At the PBEsol+SOC level, cubic intermetallic NbMnRuIr [F-43m, no. 216] shows a calculated E_g of 0.00 eV.
At the HISS level, hexagonal KSrSb (potassium strontium antimonide) [P6_3/mmc, no. 194] shows a calculated E_g of 1.32 eV.
According to r²SCAN, monoclinic ordered Cd0.5Hg0.5Te [Cm, no. 8] has a calculated E_g of 0.24 eV.
At the WC level, monoclinic LaYMo2N6 (lanthanum yttrium molybdenum nitride) [Pm, no. 6] shows a calculated E_g of 1.19 eV.
According to r2SCAN+rVV10+SOC, rhombohedral CrS8Sb3 [R-3m, no. 166] has a calculated E_g of 0.00 eV.
At the PBEsol level, the (100) surface of Ag4ZnIn2 [C2/m] (5.8 Å film) shows a calculated E_g of 0.00 eV.
At the HISS level, half-Heusler HfRuSb shows a calculated E_g of 0.00 eV.
According to PBEsol, the (110) face of tetragonal Cd2OSe [I-42d, no. 122] (5.9 Å thick film) has a calculated E_g of 1.12 eV.
According to v2-sregTM, Sr3Al2Sn4 [C2/m] has a calculated E_g of 0.00 eV.
At the HSE06 level, rhombohedral intermetallic La6IrCo [R-3, no. 148] shows a calculated E_g of 0.00 eV.
At the r²SCAN level, trigonal PtPd3Te8 (platinum palladium telluride) [P-3m1, no. 164] shows a calculated E_g of 0.00 eV.
According to HSEsol, the (010) face of orthorhombic AlNbO4 (aluminum niobium oxide) [P2_12_12, no. 18] (9.9 Å thick film) has a calculated E_g of 3.90 eV.
At the HSE06 level, tetragonal intermetallic Cu3AuLi16 [I4/m, no. 87] shows a calculated E_g of 0.00 eV.
According to HSE06+D3(BJ), orthorhombic NbSe2 (niobium selenide) [Cmcm, no. 63] has a calculated E_g of 0.00 eV. Experimentally, NbSe2 (P63/mmc) has a band gap of 0 eV (a metal, no gap).
At the LDA level, the (0001) face of hexagonal intermetallic Pt3In [P6_3/mmc, no. 194] (11.5 Å thick film) shows a calculated E_g of 0.00 eV. In experiments on bulk Pt3In (Cu3Au type, Pm-3m), the band gap is 0 eV (a metal, no gap).
At the HSE06 level, the (010) face of monoclinic CGe2La2Mn2 [C2/m, no. 12] (8.2 Å thick film) shows a calculated E_g of 0.00 eV.
According to HSE06, ScAl2 [P6/mmm] has a calculated E_g of 0.00 eV. When ScAl2 (C15 (Cu2Mg type), Fd-3m) is measured, the band gap is 0 eV (a metal, no gap).
At the HSEsol level, the (100) face of tetragonal intermetallic VNi2Ga [I4/mmm, no. 139] (7.8 Å thick film) shows a calculated E_g of 0.00 eV.
At the HSE06 level, orthorhombic Ca2AlSi (calcium aluminum silicide) [Amm2, no. 38] shows a calculated E_g of 0.00 eV.
At the HSE06 level, a (110)-cut slab of intermetallic Sc2RuSn (thickness ≈ 9 Å, indices referred to the ordered cell) shows a calculated E_g of 0.00 eV.
According to optB88-vdW, tetragonal BaRuP (barium ruthenium phosphide) [P4/nmm, no. 129] has a calculated E_g of 0.00 eV.
According to HSE06, the (11-20) face of trigonal ordered In0.5Al1.5NAs [P3m1, no. 156] (7.3 Å thick film) has a calculated E_g of 1.26 eV.
At the PBEsol level, the (11-20) face of trigonal ordered BeHg0.5Zn0.5Te2 [P3m1, no. 156] (10.4 Å thick film) shows a calculated E_g of 1.44 eV.
According to LDA, tetragonal U2PtC2 (uranium platinum carbide) [I4/mmm, no. 139] has a calculated E_g of 0.00 eV. Experiment gives it a band gap of 0 eV (tetragonal, a metal, no gap).
At the PBEsol level, the (100) face of tetragonal intermetallic Ta6CrRu [I4/mmm, no. 139] (11.2 Å thick film) shows a calculated E_g of 0.00 eV.
According to HISS, the (11-20) surface of NiF3 [R-3] (12.0 Å film) (remark: doubtful: the result may owe much to the strain of another method's geometry) has a calculated E_g of 2.27 eV.
At the PBEsol level, the (100) face of orthorhombic intermetallic CuZn3Ga [Cmcm, no. 63] (8.6 Å thick film) shows a calculated E_g of 0.00 eV.
According to r2SCAN+D3(BJ), tetragonal MgZn2Se3 (magnesium zinc selenide) [I-4m2, no. 119] has a calculated E_g of 2.32 eV.
At the HSE06 level, orthorhombic AsGaIn2Sb2 [F222, no. 22] shows a calculated E_g of 0.00 eV.
According to HSEsol, the (10-10) face of trigonal Ba2SrS3 (barium strontium sulfide) [P-3m1, no. 164] (15.2 Å thick film) has a calculated E_g of 2.17 eV.
At the LDA level, rhombohedral Cu3NiSeTe3 [R3m, no. 160] shows a calculated E_g of 0.00 eV.
According to HISS, the (101) surface of PdS [P42/mmc] (9.1 Å film) has a calculated E_g of 1.70 eV. As measured, bulk PdS (P42/m) has a band gap of 1.6 eV.